Relaxed structures from a DFT study of CH3O adsorbed on Ir(211) precovered with 1.6 (EtCp) per nm²

They can include metastable forms and reference structures, such as a clean host or a free molecule. Learned potentials proposed many of the starting structures, and made any amorphous part.

A slab (C22H30Ir120O), relaxed in rev-vdW-DF2 with the first 60 atoms held:
173
Lattice="13.643 0 0 -2.7286 13.3674 0 0 0 25" pbc="T T F"
Ir 6.822 0 6
Ir -0.273 1.337 6
Ir 6.276 2.674 6
Ir -0.819 4.01 6
Ir 5.73 5.347 6
Ir -1.364 6.684 6
Ir 5.184 8.02 6
Ir -1.91 9.357 6
Ir 4.639 10.694 6
Ir -2.456 12.031 6
Ir 2.183 0.446 6.788
Ir 8.732 1.782 6.788
Ir 1.637 3.119 6.788
Ir 8.186 4.456 6.788
Ir 1.091 5.792 6.788
Ir 7.64 7.129 6.788
Ir 0.546 8.466 6.788
Ir 7.094 9.803 6.788
Ir 0 11.139 6.788
Ir 6.549 12.476 6.788
Ir 11.187 0.891 7.575
Ir 4.093 2.228 7.575
Ir 10.642 3.565 7.575
Ir 3.547 4.901 7.575
Ir 10.096 6.238 7.575
Ir 3.002 7.575 7.575
Ir 9.55 8.912 7.575
Ir 2.456 10.248 7.575
Ir 9.004 11.585 7.575
Ir 1.91 12.922 7.575
Ir 0 0 8.363
Ir 6.549 1.337 8.363
Ir -0.546 2.674 8.363
Ir 6.003 4.01 8.363
Ir -1.091 5.347 8.363
Ir 5.457 6.684 8.363
Ir -1.637 8.02 8.363
Ir 4.912 9.357 8.363
Ir -2.183 10.694 8.363
Ir 4.366 12.031 8.363
Ir 9.004 0.446 9.151
Ir 1.91 1.782 9.151
Ir 8.459 3.119 9.151
Ir 1.364 4.456 9.151
Ir 7.913 5.792 9.151
Ir 0.819 7.129 9.151
Ir 7.367 8.466 9.151
Ir 0.273 9.803 9.151
Ir 6.822 11.139 9.151
Ir -0.273 12.476 9.151
Ir 4.366 0.891 9.938
Ir 10.914 2.228 9.938
Ir 3.82 3.565 9.938
Ir 10.369 4.901 9.938
Ir 3.274 6.238 9.938
Ir 9.823 7.575 9.938
Ir 2.729 8.912 9.938
Ir 9.277 10.248 9.938
Ir 2.183 11.585 9.938
Ir 8.732 12.922 9.938
Ir 6.791 0.002 10.71
Ir 13.346 1.338 10.716
Ir 6.249 2.668 10.717
Ir 12.802 4.01 10.716
Ir 5.704 5.348 10.732
Ir 12.257 6.674 10.723
Ir 5.165 8.013 10.723
Ir 11.705 9.353 10.724
Ir 4.613 10.681 10.726
Ir 11.159 12.018 10.717
Ir 8.699 1.776 11.449
Ir 8.159 4.458 11.45
Ir -0.019 11.13 11.447
Ir 2.147 0.445 11.456
Ir 1.605 3.126 11.479
Ir 1.07 5.781 11.481
Ir 7.62 7.137 11.479
Ir 0.531 8.454 11.452
Ir 7.074 9.787 11.483
Ir 6.517 12.46 11.461
Ir 11.19 0.88 12.247
Ir 4.097 2.246 12.273
Ir 10.65 3.548 12.281
Ir 3.548 4.91 12.287
Ir 10.106 6.25 12.281
Ir 3.013 7.577 12.33
Ir 9.549 8.914 12.287
Ir 2.464 10.246 12.297
Ir 9.014 11.584 12.317
Ir 1.912 12.903 12.278
Ir 13.088 2.674 13.125
Ir 6.005 4.005 13.124
Ir -1.092 5.353 13.139
Ir 5.466 6.682 13.139
Ir -1.636 8.024 13.127
Ir 4.917 9.35 13.107
Ir -2.176 10.694 13.135
Ir 4.357 12.042 13.095
Ir 10.91 13.354 13.119
Ir 6.54 1.341 13.152
Ir 0.218 9.799 13.748
Ir 8.948 0.447 13.767
Ir 1.879 1.744 13.757
Ir 8.433 3.099 13.774
Ir 7.894 5.75 13.758
Ir 0.784 7.151 13.764
Ir 6.789 11.17 13.779
Ir -0.301 12.474 13.77
Ir 1.307 4.435 13.899
Ir 7.317 8.461 13.919
Ir 4.262 0.868 14.487
Ir 10.829 2.247 14.542
Ir 10.277 4.84 14.501
Ir 8.651 12.93 14.529
Ir 3.737 3.501 14.557
Ir 3.187 6.224 14.567
Ir 9.751 7.505 14.553
Ir 2.667 8.932 14.591
Ir 9.214 10.259 14.564
Ir 2.09 11.612 14.6
H 5.697 11.041 15.81
O 11.393 0.955 16.109
C 1.484 4.448 16.076
C 7.544 8.515 16.1
H -0.187 1.36 16.18
H 6.614 3.966 16.204
H -0.997 7.592 16.212
C 2.574 3.46 16.37
C 2.116 5.774 16.375
C 8.583 7.47 16.369
C 8.253 9.807 16.41
H 4.965 13.361 16.431
H 0.479 4.251 16.472
H 6.537 8.356 16.512
C 1.462 10.834 16.549
C 1.901 9.408 16.552
C 3.349 9.418 16.613
C 9.647 9.54 16.645
H 2.352 2.447 16.714
C 3.81 4.139 16.682
C 3.517 5.592 16.657
H 8.312 6.463 16.692
H 1.521 6.611 16.739
C 9.859 8.076 16.673
C 3.788 10.801 16.676
C 2.638 11.657 16.711
H 7.741 10.674 16.823
H 0.458 11.139 16.842
C 5.19 11.233 16.807
C 12.597 1.199 16.852
H 1.269 8.627 16.971
H 3.975 8.603 16.981
H 10.332 10.235 17.135
H 2.659 12.684 17.072
C 6.303 4.162 17.241
H 4.142 6.307 17.197
C -1.297 7.88 17.233
C 5.41 12.691 17.186
H 6.484 12.927 17.23
H -1.202 8.975 17.308
H 4.954 2.469 17.355
H 6.3 5.254 17.388
H 10.842 6.329 17.396
H 12.791 0.323 17.493
H 12.44 2.092 17.478
C 4.925 3.561 17.514
C 10.918 7.423 17.521
H 5.704 10.544 17.502
H 7.059 3.732 17.916
H -0.598 7.427 17.954
H 4.964 12.927 18.166
H 4.66 3.72 18.579
H 10.672 7.639 18.581

A slab (C22H30Ir120O), relaxed in rev-vdW-DF2 with the first 60 atoms held:
173
Lattice="13.643 0 0 -2.7286 13.3674 0 0 0 25" pbc="T T F"
Ir 6.822 0 6
Ir -0.273 1.337 6
Ir 6.276 2.674 6
Ir -0.819 4.01 6
Ir 5.73 5.347 6
Ir -1.364 6.684 6
Ir 5.184 8.02 6
Ir -1.91 9.357 6
Ir 4.639 10.694 6
Ir -2.456 12.031 6
Ir 2.183 0.446 6.788
Ir 8.732 1.782 6.788
Ir 1.637 3.119 6.788
Ir 8.186 4.456 6.788
Ir 1.091 5.792 6.788
Ir 7.64 7.129 6.788
Ir 0.546 8.466 6.788
Ir 7.094 9.803 6.788
Ir 0 11.139 6.788
Ir 6.549 12.476 6.788
Ir 11.187 0.891 7.575
Ir 4.093 2.228 7.575
Ir 10.642 3.565 7.575
Ir 3.547 4.901 7.575
Ir 10.096 6.238 7.575
Ir 3.002 7.575 7.575
Ir 9.55 8.912 7.575
Ir 2.456 10.248 7.575
Ir 9.004 11.585 7.575
Ir 1.91 12.922 7.575
Ir 0 0 8.363
Ir 6.549 1.337 8.363
Ir -0.546 2.674 8.363
Ir 6.003 4.01 8.363
Ir -1.091 5.347 8.363
Ir 5.457 6.684 8.363
Ir -1.637 8.02 8.363
Ir 4.912 9.357 8.363
Ir -2.183 10.694 8.363
Ir 4.366 12.031 8.363
Ir 9.004 0.446 9.151
Ir 1.91 1.782 9.151
Ir 8.459 3.119 9.151
Ir 1.364 4.456 9.151
Ir 7.913 5.792 9.151
Ir 0.819 7.129 9.151
Ir 7.367 8.466 9.151
Ir 0.273 9.803 9.151
Ir 6.822 11.139 9.151
Ir -0.273 12.476 9.151
Ir 4.366 0.891 9.938
Ir 10.914 2.228 9.938
Ir 3.82 3.565 9.938
Ir 10.369 4.901 9.938
Ir 3.274 6.238 9.938
Ir 9.823 7.575 9.938
Ir 2.729 8.912 9.938
Ir 9.277 10.248 9.938
Ir 2.183 11.585 9.938
Ir 8.732 12.922 9.938
Ir 13.343 1.339 10.733
Ir 6.251 2.668 10.723
Ir 12.805 4 10.724
Ir 5.701 5.341 10.725
Ir 12.254 6.673 10.727
Ir 5.155 8.014 10.719
Ir 11.703 9.36 10.711
Ir 4.611 10.69 10.717
Ir 11.16 12.026 10.718
Ir 4.077 13.364 10.714
Ir 2.156 0.45 11.45
Ir 7.619 7.12 11.445
Ir -0.033 11.135 11.447
Ir 8.71 1.77 11.48
Ir 1.619 3.126 11.48
Ir 8.17 4.444 11.453
Ir 1.07 5.775 11.483
Ir 0.516 8.45 11.46
Ir 7.062 9.801 11.454
Ir 6.519 12.484 11.479
Ir 11.189 0.899 12.287
Ir 4.107 2.222 12.32
Ir 10.654 3.568 12.33
Ir 3.548 4.892 12.288
Ir 10.104 6.236 12.297
Ir 3.014 7.558 12.284
Ir 9.553 8.893 12.277
Ir 2.455 10.265 12.277
Ir 9.009 11.604 12.277
Ir 1.913 12.931 12.251
Ir 13.641 0.001 13.134
Ir 6.549 1.342 13.119
Ir -0.532 2.672 13.144
Ir 6.005 4.015 13.131
Ir -1.089 5.339 13.106
Ir 5.461 6.684 13.131
Ir 12 8.041 13.096
Ir 4.905 9.344 13.133
Ir 4.358 12.028 13.116
Ir 11.453 10.694 13.154
Ir 7.858 5.791 13.747
Ir 1.896 1.735 13.762
Ir 8.426 3.142 13.762
Ir 0.783 7.154 13.777
Ir 7.336 8.463 13.768
Ir 0.249 9.814 13.77
Ir 6.788 11.1 13.757
Ir -0.328 12.453 13.765
Ir 8.947 0.424 13.892
Ir 1.309 4.465 13.921
Ir 4.29 0.84 14.538
Ir 2.626 8.93 14.5
Ir 9.173 10.225 14.487
Ir 2.12 11.533 14.542
Ir 10.821 2.213 14.569
Ir 3.742 3.511 14.559
Ir 10.307 4.922 14.59
Ir 3.208 6.265 14.56
Ir 9.728 7.603 14.603
Ir 8.645 12.859 14.561
H -0.321 7.073 15.826
C 9.096 0.432 16.065
C 1.535 4.526 16.102
O 2.122 12.924 16.126
H 6.646 3.679 16.217
H 0.598 0.027 16.275
H 8.089 0.226 16.45
C 9.717 1.763 16.365
C 2.582 3.49 16.375
C 2.235 5.824 16.407
C 7.462 12.819 16.366
H 0.531 4.363 16.516
C 9.538 5.394 16.549
C 9.086 6.815 16.546
H -1.075 9.377 16.471
C 10.986 5.416 16.612
C 3.631 5.57 16.648
C 11.417 0.141 16.688
C 11.116 1.592 16.662
H 2.317 2.484 16.707
H 9.112 2.598 16.715
C 3.854 4.108 16.676
C 11.412 6.804 16.68
C 10.254 7.648 16.719
H 7.239 11.806 16.709
H 1.716 6.69 16.811
H 8.078 7.112 16.832
C -0.833 7.246 16.822
H 0.24 12.379 16.882
H 8.914 4.608 16.97
H 11.619 4.607 16.979
H 4.308 6.273 17.137
H 10.263 8.674 17.083
H 11.727 2.31 17.213
C 6.342 3.953 17.24
C -0.633 8.702 17.223
C 1.239 12.688 17.229
C 0.249 0.22 17.302
H 6.421 5.049 17.326
H 0.439 8.943 17.279
H 0.21 1.312 17.44
H 4.872 2.377 17.393
H 9.858 11.857 17.371
C 4.923 3.47 17.524
H -0.318 6.556 17.514
C 9.797 12.946 17.538
H 3.882 0.248 17.82
H 1.675 11.893 17.855
H 7.048 3.504 17.957
H -1.738 13.186 18.009
H -1.089 8.918 18.202
H 4.671 3.678 18.584
H 9.505 13.089 18.599

A slab (C22H30Ir120O), relaxed in rev-vdW-DF2 with the first 60 atoms held:
173
Lattice="13.643 0 0 -2.7286 13.3674 0 0 0 25" pbc="T T F"
Ir 6.822 0 6
Ir -0.273 1.337 6
Ir 6.276 2.674 6
Ir -0.819 4.01 6
Ir 5.73 5.347 6
Ir -1.364 6.684 6
Ir 5.184 8.02 6
Ir -1.91 9.357 6
Ir 4.639 10.694 6
Ir -2.456 12.031 6
Ir 2.183 0.446 6.788
Ir 8.732 1.782 6.788
Ir 1.637 3.119 6.788
Ir 8.186 4.456 6.788
Ir 1.091 5.792 6.788
Ir 7.64 7.129 6.788
Ir 0.546 8.466 6.788
Ir 7.094 9.803 6.788
Ir 0 11.139 6.788
Ir 6.549 12.476 6.788
Ir 11.187 0.891 7.575
Ir 4.093 2.228 7.575
Ir 10.642 3.565 7.575
Ir 3.547 4.901 7.575
Ir 10.096 6.238 7.575
Ir 3.002 7.575 7.575
Ir 9.55 8.912 7.575
Ir 2.456 10.248 7.575
Ir 9.004 11.585 7.575
Ir 1.91 12.922 7.575
Ir 0 0 8.363
Ir 6.549 1.337 8.363
Ir -0.546 2.674 8.363
Ir 6.003 4.01 8.363
Ir -1.091 5.347 8.363
Ir 5.457 6.684 8.363
Ir -1.637 8.02 8.363
Ir 4.912 9.357 8.363
Ir -2.183 10.694 8.363
Ir 4.366 12.031 8.363
Ir 9.004 0.446 9.151
Ir 1.91 1.782 9.151
Ir 8.459 3.119 9.151
Ir 1.364 4.456 9.151
Ir 7.913 5.792 9.151
Ir 0.819 7.129 9.151
Ir 7.367 8.466 9.151
Ir 0.273 9.803 9.151
Ir 6.822 11.139 9.151
Ir -0.273 12.476 9.151
Ir 4.366 0.891 9.938
Ir 10.914 2.228 9.938
Ir 3.82 3.565 9.938
Ir 10.369 4.901 9.938
Ir 3.274 6.238 9.938
Ir 9.823 7.575 9.938
Ir 2.729 8.912 9.938
Ir 9.277 10.248 9.938
Ir 2.183 11.585 9.938
Ir 8.732 12.922 9.938
Ir 13.349 1.327 10.716
Ir 6.252 2.676 10.725
Ir 12.795 4.011 10.713
Ir 5.712 5.338 10.717
Ir 12.251 6.679 10.725
Ir 5.159 8.013 10.726
Ir 11.706 9.357 10.727
Ir 4.608 10.695 10.716
Ir 11.165 12.022 10.716
Ir 4.064 13.361 10.724
Ir 1.07 5.793 11.448
Ir 6.522 12.472 11.446
Ir 2.156 0.43 11.482
Ir 8.704 1.784 11.452
Ir 1.606 3.108 11.454
Ir 8.16 4.463 11.481
Ir 7.62 7.114 11.485
Ir 0.526 8.469 11.451
Ir 7.064 9.788 11.46
Ir -0.028 11.142 11.482
Ir 11.187 0.9 12.249
Ir 4.108 2.219 12.273
Ir 10.651 3.56 12.313
Ir 3.546 4.916 12.28
Ir 10.097 6.229 12.287
Ir 3.007 7.581 12.296
Ir 9.565 8.893 12.285
Ir 2.461 10.249 12.323
Ir 9.006 11.6 12.28
Ir 1.908 12.917 12.28
Ir 6.55 1.332 13.134
Ir 13.092 2.687 13.119
Ir 6.006 4.008 13.143
Ir -1.088 5.347 13.131
Ir 5.456 6.679 13.1
Ir -1.635 8.015 13.134
Ir 4.904 9.376 13.1
Ir 11.459 10.691 13.141
Ir 4.372 12.03 13.142
Ir 10.908 13.361 13.119
Ir 0.766 7.11 13.746
Ir 8.953 0.427 13.771
Ir 1.867 1.812 13.759
Ir 8.443 3.069 13.763
Ir 1.339 4.448 13.771
Ir 7.33 8.491 13.777
Ir 0.243 9.771 13.761
Ir 6.799 11.152 13.774
Ir 7.856 5.801 13.913
Ir -0.338 12.478 13.917
Ir 4.266 0.92 14.54
Ir 10.85 2.186 14.534
Ir 3.724 3.562 14.49
Ir 9.172 10.264 14.503
Ir 8.664 12.866 14.541
Ir 10.283 4.847 14.56
Ir 3.227 6.2 14.583
Ir 9.755 7.601 14.559
Ir 2.636 8.882 14.608
Ir 2.1 11.569 14.554
H 6.215 8.333 15.839
O 11.474 0.907 16.097
H -0.108 1.329 16.098
C 8.065 5.87 16.094
C -0.115 12.562 16.103
H -0.499 4.819 16.216
C 3.227 0.538 16.383
C 9.104 4.829 16.37
C 8.772 7.164 16.401
C 0.996 11.594 16.387
H 7.059 5.711 16.503
C 2.451 6.605 16.545
C 1.984 8.021 16.539
H 5.419 10.623 16.466
H -1.109 12.346 16.515
H 4.935 3.252 16.553
C 3.898 6.643 16.624
C 10.165 6.901 16.647
C 2.219 12.324 16.619
C 4.642 0.406 16.651
H 2.621 1.381 16.719
H 8.833 3.822 16.696
C 10.376 5.438 16.68
C 4.309 8.031 16.692
C 3.142 8.865 16.719
C 12.711 1.107 16.798
H 8.258 8.034 16.804
H 0.969 8.297 16.826
C 5.699 8.5 16.833
H 0.788 10.597 16.776
H 1.836 5.793 16.93
H 6.539 1.331 16.951
H 4.535 5.83 16.974
H 10.845 7.597 17.142
H 3.141 9.874 17.123
H 3.105 11.938 17.128
C -0.779 5.181 17.218
H -0.649 6.275 17.22
C 5.869 9.962 17.226
H 6.935 10.227 17.285
H 12.937 0.189 17.362
C 5.539 1.345 17.421
H 12.584 1.949 17.497
H 11.299 3.703 17.488
C 11.424 4.796 17.549
H 6.227 7.824 17.529
C 5.048 2.781 17.556
H -0.085 4.753 17.958
H 4.076 2.838 18.069
H 5.77 3.389 18.124
H 5.406 10.176 18.202
H 5.674 0.914 18.433
H 11.2 5.081 18.597
